Compound; Space group; Case; Method; Remark; Result
the reaction Ni(PF3)* → Ni* + PF3* on Ni-terminated δ-Ni2Si(100) (axes b < a < c) precovered with 8.6 SiCl per nm²; -; 1.05 nm² cell; r2SCAN+rVV10//rev-vdW-DF2; "the same calculation in rev-vdW-DF2 missed its lab check on clean surfaces' barriers; the layer has a lower arrangement that the search missed; the layer rearranges into a higher form than its reference, and a lower one may exist; it binds differently on the clean surface; the clean surface's value is doubtful"; coverage-induced shift of the transition-state energy from its clean-surface value, both relative to the gas phase 1.30 eV
RuCl4 + SiH2Cl2 → RuHCl3 + SiHCl3 (gas-phase ligand exchange); -; -; ωB97X-D3(BJ); a ground state's spin is unsure; "r_Ru–H (new bond in product 1) 1.52 Å; Mayer bond order (MBO) of the newly formed Ru–H bond in the first product 0.95; Hirshfeld atomic charge of ruthenium in product 1 0.44 e"
β-Ga2O3; C2/m; S on O's site, charge +4, on the O site with 3 Ga at 1.84 to 1.94 Å; DFT (r2SCAN); "such values missed their lab check; metastable, as the same atoms form a lower defect"; "initial-state O 1s BE shift vs. pristine bulk (one atom, 3.1 Å from defect center) 1.87 eV; initial-state O 1s BE shift vs. pristine bulk (one atom, 3.2 Å from defect center) 1.50 eV; initial-state O 1s BE shift vs. pristine bulk (one atom, 3.4 Å from defect center) 1.45 eV; initial-state O 1s BE shift vs. pristine bulk (one atom, 3.6 Å from defect center) 1.18 eV; initial-state O 1s BE shift vs. pristine bulk (one atom, 3.9 Å from defect center) 1.80 eV"
Al7BN8; Cm; K on B's site, an ordered alloy; hybrid DFT (HSE06); not converged with the cell's size; emission bandwidth at 300 K for electron capture by a center of charge -1 0.66 eV
silicon; -; nearest-neighbor In_Si–Te_Si pair, overall spin moment 0 μB when the defect charge is +1, 1 μB when it is 0; hybrid DFT (HSE06); "depends on the cell's size; from an extrapolated curve; such barriers missed their lab check, and real ones can be far lower"; classical electron capture barrier at charge +1 from the configuration coordinate diagram 0.03 eV
H2PO4⁻ etching step on Si(OH)2-O in the Si(OH)2O(SiH2O)3 ring model of SiO2, cleaving its Si-O bond in water; -; 3 additional explicit water molecules, 1 M etchant, associative mechanism; ωB97M-V/SMD//B3LYP-D4; this method missed its lab check; "Gibbs free energy of the reactant complex relative to the separated reactants at 25 °C 8.4 kJ mol⁻¹; activation free energy from the separated reactants to the first transition state (Si–O bond formation) at 25 °C 40.4 kJ mol⁻¹; relative free energy ΔG of the adduct IM1 at 25 °C (separated reactants taken as zero) 36.4 kJ mol⁻¹; free energy of the hydrogen-transfer transition state TS2 with respect to the isolated reactants at 25 °C 68.5 kJ mol⁻¹; Gibbs free energy of the second intermediate (adduct) relative to the separated reactants at 25 °C 65.3 kJ mol⁻¹; Gibbs free energy of the product complex relative to the separated reactants at 25 °C 6.8 kJ mol⁻¹"
regular Si-Si bond with added 2 H near the interface of SiO2 on Si0.5Ge0.5(001) strained to Si; -; depth in Si0.5Ge0.5 = 1.6 Å, relative to interface 1; DFT (r2SCAN); "one site in one model; one charge is only metastable; the passivant doesn't stay bonded at the defect; includes a wider rearrangement of the stack; its depth differs with its charge; the same calculation in HSE06 missed its lab check"; E(+2/0) − EV, with EV of Si0.5Ge0.5 -1.42 eV
dissociation of adsorbed H2O into adsorbed OH and H on Rh(111) with 1.9 preadsorbed Cp ligands per nm²; -; 1.57 nm² of surface per periodic cell; harmonic transition-state theory on RPBE//rev-vdW-DF2; -; "log10(k1/s⁻¹), forward step, T = 200 °C 2.4; log10(k1/s⁻¹), forward step, T = 300 °C 4.0; log10(k1/s⁻¹), forward step, T = 400 °C 5.1; log10 of the reverse rate coefficient in s⁻¹ per surface site at 300 °C, for unit coverages of the reacting species 7.6; log10 of the reactive sticking coefficient at 300 °C, neglecting site blocking by the layer -9.4"
H diffusion along the coincidence interface of Mo(001) with TiN(001); -; periodic interface cell with 8:9 surface cells, 45° between the lattices, TiN strain -0.7% × -0.7%; RPBE; "the same calculation in r2SCAN missed its lab check; an idealized interface"; "Ea along [010], with any defect formation energy included 0.47 eV; Ea along [-100], with any defect formation energy included 0.47 eV; minimum activation energy over directions, referenced to bulk diffusion 0.31 eV; Qgb,min − Q_bulk + E_seg -0.40 eV"
hydroxylated bixbyite-phase Y2O3(111) with 3.1 × 10¹⁴ bridging OH per cm²; -; "band of the Mo-Cl stretch of Cl bonded to Mo (mixed with the skeletal bend at Mo bonded to Cl and three O; one mode per cell) at the reacting site after the step O-H* + MoO2Cl2 → O-MoO2Cl* + HCl, cell covering 1.9 square nanometres"; DFT (PBEsol); "such values missed their lab check in r2SCAN+rVV10; the product may have lower forms"; harmonic vibrational wavenumber ν̃ 445 cm⁻¹
Ru(0001) (clean); -; "band of the Mo-Cl stretch of Cl bonded to Mo (mixed with the Ru-O stretch of O bonded to Mo and Ru; one mode per cell) at the reacting site before the step MoO2Cl* → MoO2* + Cl* (earlier: MoO2Cl2 dissociates at its bond to Cl), cell covering 1.0 square nanometres"; rev-vdW-DF2; such values missed their lab check in r2SCAN+rVV10; harmonic vibrational wavenumber ν̃ 393 cm⁻¹
a rearranged form of bare β-Si3N4(0001), after adsorbing 5.3 H per nm²; -; 1.50 nm² cell; r2SCAN+rVV10; a rebuilt layer, which a real surface needn't reach; number of back bonds broken in the simulation cell 2
interstitial hydrogen near the interface between amorphous ZrO2 and the underlying amorphous Al2O3; -; on the a-Al2O3 side, 0.3 Å from interface 2, bonds: 1 O at charge +1, 2 Zr at charge -1; DFT (r2SCAN); "one site in one model; one charge is only metastable; the H stays a proton, with its electrons on the stack's own atoms; the same calculation in HSE06 missed its lab check"; ε(+1/0) − E_VBM, a-ZrO2 4.24 eV
the reaction WF6(g) + 3 CH3CH2OH(g) → W(s) + 3 CH3CHO(g) + 6 HF(g); -; -; CCSD(T) with measured sublimation enthalpies; -; heat of reaction at 298 K (ΔH) 3.97 eV
amorphous indium gallium zinc oxide with an atomic ratio of In:Ga:Zn = 3:2:1; -; "O atom (bonded to 3 In and 1 Zn; 2.55 Å from the defect) at an O vacancy with one H 2.8 Å away (charge -1; as H on metal; the missing O was bonded to 4 In; the metals nearest to the vacant site are In at 1.7 Å, In at 2.0 Å, In at 2.2 Å, In at 2.4 Å and Ga at 3.4 Å)"; DFT (r2SCAN); "not checked against measurements; a learned potential made the glass; it may ionize in a larger cell; metals trap two of the electrons, and in HSE06 such forms are almost never as stable as charge +1; without the cell's charged background, about 0.2 eV higher per unit of positive charge; with the core hole its sign may differ"; "initial-state O 1s binding energy relative to the average for oxygen in the defect-free film -0.21 eV; change in the atom's initial-state O 1s binding energy on introducing the defect -0.01 eV"
amorphous indium gallium zinc oxide with an atomic ratio of In:Ga:Zn = 2:3:1; -; "O atom (bonded to 2 In and 2 Ga; 3.54 Å from the defect) at an O vacancy holding one H (charge -1; as H on metal; the missing O was bonded to 1 In, 1 Ga and 2 Zn; nearest metals Zn at 1.8 Å, Zn at 1.9 Å, Ga at 2.1 Å, In at 2.4 Å and In at 3.4 Å)"; DFT (r2SCAN); "such values missed their lab check; a learned potential made the glass; metals trap two of the electrons, and in HSE06 such forms are almost never as stable as charge +1"; "nuclear quadrupole coupling constant C_Q of ¹⁷O 3.03 MHz; quadrupolar asymmetry 0.49"